DFT results

At the r²SCAN level, a random alloy of In0.75Dy0.25TaO4 [P2/c] shows a volume per atom of 12.2 A^3/atom.
At the r²SCAN level, a random solid solution of (HfxZr1−x)2CuSb3 (x = 0.25) [P-4m2, No. 115] shows a volume per atom of 22.1 A^3/atom.
According to r²SCAN+rVV10, a random solid solution of MoxPt1−xS2 (x = 0.95) [R3m, No. 160] has a volume per atom of 18.2 A^3/atom.
According to r²SCAN, Heusler Co2MnGe has a volume per atom of 11.5 A^3/atom.